Simulation summary

BaIn2Se4 in I422
functional: BEEF-vdW
elastic-constant Debye temperature TD: 170.3 K